Computed values

With DFT (PBEsol), we obtain for a 6-atom Sb cluster on bare tetragonal W2N(001), of the β-Mo2N type (lowest heaped or upright form) (remark: the surface is metastable, as it has a lower form) a shortest Sb-Sb distance within the cluster of 2.74 Å, a shortest distance to a surface W atom of 2.82 Å, a net Bader charge on the cluster of -1.03 e, a net Hirshfeld spin moment on the cluster of 0.0 μB and an adhesion energy against the free cluster frozen in this shape (positive if bound) of 16.05 eV. With r2SCAN+rVV10, we obtain for a 3-atom Sb cluster on monolayer h-BN (lowest heaped or upright form) a shortest Sb-Sb distance within the cluster of 2.70 Å, a shortest distance to a surface N atom of 3.66 Å, a net Bader charge on the cluster of 0.03 e, a net Hirshfeld spin moment on the cluster of 0.9 μB and an adhesion energy against the free cluster frozen in this shape (positive if bound) of 0.35 eV. Calculations on a cluster of 4 Sb atoms on the bare (0001) surface of α-Al2O3 (lowest flat-lying form) with r2SCAN+rVV10 (remark: the flat form isn't level) yield a shortest Sb-Sb distance within the cluster of 2.80 Å, a shortest distance to a surface O atom of 2.17 Å, a net Bader charge on the cluster of 0.02 e, a net Hirshfeld spin moment on the cluster of 0.0 μB and an adhesion energy against the free cluster frozen in this shape (positive if bound) of 2.62 eV. With r2SCAN+rVV10, we obtain for Sb3 cluster adsorbed on clean TiN(100) (lowest flat-lying form) a shortest Sb-Sb distance within the cluster of 2.79 Å, a shortest distance to a surface Ti atom of 2.91 Å, a net Bader charge on the cluster of -0.92 e, a net Hirshfeld spin moment on the cluster of 0.0 μB and an adhesion energy against the free cluster frozen in this shape (positive if bound) of 3.40 eV. With DFT (PBEsol), we obtain for a 4-atom Sb cluster on bare cubic TaN(100), distorted (lowest heaped or upright form) (remark: a soft, vacancy-free slab, unlike the real crystal) a shortest Sb-Sb distance within the cluster of 2.85 Å, a shortest distance to a surface N atom of 2.70 Å, a net Bader charge on the cluster of -0.76 e, a net Hirshfeld spin moment on the cluster of 0.0 μB and an adhesion energy against the free cluster frozen in this shape (positive if bound) of 5.80 eV. With r2SCAN+rVV10, we obtain for Sb_4 cluster on 1L-MoS2 (lowest heaped or upright form) a shortest Sb-Sb distance within the cluster of 2.82 Å, a shortest distance to a surface S atom of 3.77 Å, a net Bader charge on the cluster of 0.12 e, a net Hirshfeld spin moment on the cluster of 0.0 μB and an adhesion energy against the free cluster frozen in this shape (positive if bound) of 0.60 eV. With r2SCAN+rVV10, we obtain for Sb cluster with 3 atoms on Mo(110) (lowest flat-lying form) a shortest Sb-Sb distance within the cluster of 3.27 Å, a shortest distance to a surface Mo atom of 2.69 Å, a net Bader charge on the cluster of -0.92 e, a net Hirshfeld spin moment on the cluster of 0.0 μB and an adhesion energy against the free cluster frozen in this shape (positive if bound) of 12.08 eV.